Simulation summary

According to r²SCAN+rVV10, MnCr2Te4 [C2/m] has a magnetic moment per atom of 1.57 μB/atom. According to r2SCAN meta-GGA, the (11-1) surface of wolframite-type ScTaO4 [P2/c] has a surface energy σ of 1.15 J/m^2. At the r2SCAN meta-GGA level, B2 Mg₀.₅Hg₀.₅ shows a bulk modulus of 56 GPa. According to r²SCAN+rVV10, LiAgSiF₆ [P-31c] has a calculated direct gap E_g^dir of 3.69 eV. According to r2SCAN meta-GGA, β-silicon nitride [P6₃/m] has a depth of the hole polaron level of 0.86 eV and a self-trapped hole (STH) binding energy of 0.16 eV. At the HSE06 hybrid DFT level, Ca₂(CN₂)F₂ [P-3m1] shows a calculated electronic band gap of 5.35 eV. According to r²SCAN+rVV10, against HSE06's band edges, Cu on Ge's site in beta-GeS2 [P21/c] has a donor transition level below the conduction band minimum of 2.76 eV, an acceptor CTL w.r.t. VBM of 1.76 eV and an ionization energy of the deepest defect level, measured from the nearer band edge of 1.71 eV. At the DFT (PBEsol) level, the (210) facet of tantalum tetratelluride [P4/mcc] shows an electron work function of 4.17 eV. At the r²SCAN+rVV10 level, an oxygen interstitial defect (Oᵢ) in ordered Mg₀.₂₅Cd₀.₇₅Te [P-43m] shows an O–host binding energy for a single guest atom of 0.88 eV, a ΔV_rel(O_i) of 13.7 Å^3 and a total magnetic moment of the cell with one extra O atom relative to the pristine cell of 0.00 μ_B. At the r2SCAN meta-GGA level, the (100) surface of CuRhTe4 [P2/m] shows a surface energy σ of 0.24 J/m^2. According to r2SCAN meta-GGA, Nd₃SbO₇ [Cmcm] has a high-frequency dielectric constant ε_∞ (r2SCAN) of 4.11. At the r2SCAN meta-GGA level, PtGe4 [Ccce] shows a cell volume per atom of 17.8 Å3/atom.